Within ωB97M-V//ωB97X-D3(BJ), gas-phase cleavage of Si(SiH3)F⁺ into SiF and SiH3 with charge retention on SiH3 (remark: not checked against measurements) is found to have an energy of dissociation at 0 K of 2.22 eV.
gaseous Ir(SiH3)Cl2 was studied in r2SCAN-D4//ωB97X-D3(BJ) (remark: the singlet is spin-contaminated, so the true gap may be twice this; strong spin-orbit coupling is left out), where its singlet–triplet energy difference (singlet minus triplet) equals 24.1 kJ mol⁻¹.
a single Al adatom at an A step (with a square microfacet) of Pt(111) was studied in GGA-PBEsol (remark: the same calculation in r2SCAN+rVV10 missed its lab check on metal adatoms), where its E_ads(step foot) relative to the gas-phase atom (negative = exothermic) equals -6.332 eV.
Within r²SCAN, interstitial F in Mo3Al in Pm-3n (under 1 bar of F2, if no compound forms) (remark: not checked against measurements) is found to have a log₁₀ ceq (dissolved F atoms per host atom, T = 100 °C) of -19.0, a log₁₀ ceq (dissolved F atoms per host atom, T = 400 °C) of -12.3 and a log₁₀ ceq (dissolved F atoms per host atom, T = 800 °C) of -9.2.
Within optB88-vdW//rev-vdW-DF2, the reaction Al(Me-amd)I* → Al(Me-amd)* + I* on Al-terminated θ-CuAl2(001) (Me-amd: N,N'-dimethylacetamidinate) (remark: this method puts whole depositions too far uphill) is found to have a ΔE of reaction with adsorbates at infinite separation of 0.38 eV.
an isolated pair of neutral Ni and Tc atoms (lowest electronic state found, spin-unrestricted) was studied in scalar-relativistic MP2 (remark: unlike r2SCAN's), where its excess of α over β electrons at an interatomic distance of 0.6 Å equals 1.
gaseous Al(NMe3) (name: (trimethylamine)aluminium) was studied in ωB97M-V//ωB97X-D3(BJ), where its cation relaxation energy (E_relaxed − E_neutral geometry) equals -0.05 eV.
perovskite BaTiO3 with 1 Al for Ti and 1 Ta for Ti in 8 formula units (lowest arrangement found, stress-free, space group Cm, pseudocubic axes a ≤ b ≤ c) was studied in GGA-PBEsol (remark: not checked against measurements; the cell is polar, so this may be a frozen ferroelectric's response; includes local shifts around the defects), where its P_ionic from formal oxidation states equals 13.7 μC cm⁻².
initially unpassivated InP(110) with hydrogen adsorbed to an areal density of 8.2 atoms/nm² (1.47 nm² cell) was studied in r2SCAN+rVV10 (remark: from a provisional projection), where its mean ICOHP of the intact In–P back bonds before modification, for surface In bonded to 1 H of the added atoms equals -4.89 eV and its mean ICOHP of the intact In–P back bonds after modification, for surface In bonded to 1 added H equals -4.25 eV.
Within TASK on r2SCAN geometries, crystalline InGaZnO4 (R3m) containing 7.7×10²⁰ cm⁻³ of substitutional Sn on 6.25% of the Ga positions (crystal with Ga and Zn in separate layers, periodic array of neutral dopants, at the undoped r2SCAN lattice, no spin-orbit coupling) (remark: not checked against measurements) is found to have a dopant scattering strength for electrons 1.09 eV from the band edge at scattering vector 0.60 Å⁻¹, as rms matrix element times cell volume of 190 eV Å³.
Within r2SCAN+rVV10//rev-vdW-DF2, CH3CHNCH3* on mixed Ru/Si-terminated RuSi(110) (CsCl structure) (remark: the same calculation in rev-vdW-DF2 missed its lab check) is found to have a ΔE_ads (negative for stable adsorption) of -1.22 eV and an E_form (ref. CH4(g), NH3(g), H2(g)) of 2.68 eV.
Within HSE, the Σ59 (7-13)[11-2] symmetric tilt grain boundary in diamond-cubic Si (remark: not checked against measurements) is found to have an excess energy of the grain boundary per unit area of 0.760 J/m^2.
W self-diffusion along the Σ19 (116)[1-10] symmetric tilt grain boundary in bcc W was studied in GGA-PBEsol (remark: the same calculation in r2SCAN missed its lab check), where its W vacancy formation energy equals 1.23 eV and its E^f_SIA (W) equals 0.36 eV.
Ni at the C position (Ni_C) in 4H-carborundum (4H polytype, quasi-cubic (k) C site, charge +2, Ni relaxed off the site, like an interstitial beside a vacancy, no free-carrier scattering, 1e20 defects/cm³, 300 K, relaxation-time approximation) was studied in r2SCAN + T-matrix and Boltzmann transport (remark: this method missed its lab check on dopants that give free carriers; the defect's scattering is probably a little low), where its phonon frequency at 50% cumulative lattice thermal conductivity equals 2.1 THz and its phonon mean free path ℓ at which the normalised accumulated κ is 50% equals 1300 nm.
Within r2SCAN on PBEsol geometries, antisite disorder in NiSi2 in Fm-3m (long-range order parameter 0.50, where 1 is ordered and 0 random) (remark: a cell changed shape, which a film might not allow; not fully relaxed) is found to have an approximate percentage of the projected density of states at EF on Ni atoms of 67 % and an approximate percentage of the projected density of states at EF on Si atoms of 33 %.
cobalt atom replacing molybdenum next to a missing sulfur atom in a free-standing 2H-MoS2 monolayer was studied in HSE (remark: such values missed their lab check), where its trap level Et − Ev (-/2-) equals 2.43 eV, its trap depth Ec − Et (-/2-) equals -0.21 eV and its defect level ε(-1/-2) with respect to the vacuum level equals -3.94 eV.